OH-terminated α-cristobalite SiO₂(101) bearing 4.9 single Si–OH groups per square nanometer, F atom (in a molecule with no bond to the surface; bonded to I; F-I 1.83 Å) of intact adsorbed IF5, at a coverage of 0.61/nm² by r2SCAN ΔSCF on r2SCAN+rVV10 geometries (remark: not checked against measurements) -> initial-state part of the F 1s shift (relative to F bonded to I in gaseous IF5, 1.83 Å from its heavy neighbour) -0.43 eV
pristine GaN(10-10), F atom (bonded to W; F-W 1.84 Å; one of 2 alike) of intact adsorbed WF6, at a coverage of 1.01/nm² by r2SCAN ΔSCF on r2SCAN+rVV10 geometries (remark: not checked against measurements; partly dissociated, with a bond stretched by over 18%) -> initial-state part of the F 1s shift (relative to F bonded to W in gaseous WF6) -1.25 eV